{"formula": "reaction Rh(C2H4)2(acac)* → Rh(CH3C(O)CHC(CH2)O)(C2H4)2* + H* on Rh(111) precovered with 15.9 Zn per nm²", "case": "1.57 nm² cell, acac: acetylacetonate", "xc": "RPBE//rev-vdW-DF2", "remark": "the reactant is unbound in this method, so this means little", "forward activation barrier from the adsorbed reactant [eV]": 2.46}
{"formula": "bond-breaking step RuOF4* → RuOF3* + F* on oxygen-precovered ruthenium (0001), 9.8 O nm⁻²", "case": "1.02 nm² cell", "xc": "r2SCAN+rVV10//rev-vdW-DF2", "remark": "the same calculation in rev-vdW-DF2 missed its lab check on clean surfaces' barriers; the layer rearranges into a higher form than its reference, and a lower one may exist; the barrier may be too high, as the path starts above the reactants' lowest state; the path may rise further; only an estimate, as no saddle converged", "forward activation barrier from the adsorbed reactant [eV]": 0.53}
{"formula": "elementary step CH2CC(O)O* + * → CHCC(O)O* + H* on Ir(100)", "xc": "optB88-vdW//rev-vdW-DF2", "remark": "the same calculation in rev-vdW-DF2 missed its lab check", "forward activation barrier from the adsorbed reactant [eV]": 0.55}